Calculated properties

At the ωB97X-D3(BJ) level, the gas-phase reaction Rh(C₂H₄)₂(acac) + PH₃ → RhH(C₂H₄)₂(acac)(PH₂) (acac: acetylacetonate) shows a Hirshfeld charge q_Rh in reactant 1 of 0.36 e, a r(P-H) for the reacting bond of reactant 2 of 1.42 Å, a Mayer bond order of the reacting P-H bond in the second reactant of 0.98 and a Hirshfeld charge on P in the second reactant of 0.02 e.
At the HSE06-D3(BJ)//r2SCAN+rVV10 level, the reaction Ba* + PMe3(g) → Ba(PMe3)* at a top Ba atom (originally bonded to 7 F) on (111) surface of BaF₂ (in-plane supercell area: 1.48 nm2) (remark: not checked against measurements) shows an energy of reaction for ligand uptake of -0.66 eV.
At the RPBE//rev-vdW-DF2 level, the elementary step MoO₂I₂* → MoOI₂* + O* on I-covered Mo(110) with 5.3 preadsorbed I atoms per nm² (periodic surface cell of 1.12 square nanometres) (remark: the barrier may be too high, as the path starts above the reactants' lowest state; the layer rearranges into a higher form than its reference, and a lower one may exist) shows an apparent activation energy relative to the gas-phase reactant of 0.65 eV and a ΔΔE_TS (covered − clean, each vs. gas phase) of 4.28 eV.
At the B3LYP-D4/C-PCM level, the second transition state in the aqueous cleavage of the Hf-O bond of Hf(OH)F2-OHf(OH)3 (a cluster model of HfO2) by H2O2 (keeping its O-O bond) (3 further explicit waters, etchant at 1 mol/L, a path on which the metal first binds the new group; at this point: H transfer) shows an interatomic distance r(Hf-O) for the bond to the departing group of 2.201 Å and a magnitude of the imaginary vibrational frequency of 513 1/cm.